DFT results

1. SiGe9 (Imm2): HSEsol calculated smallest valence-to-conduction band gap at the same k-point 0.546 eV
2. 10H-ZnS (P63mc), -1.5% uniaxial strain along [11-20], other dimensions held: PBEsol calculated smallest valence-to-conduction band gap at the same k-point 2.115 eV; vs measured: unstrained ZnS (sphalerite, F-43m): band gap 3.54 eV (298 K)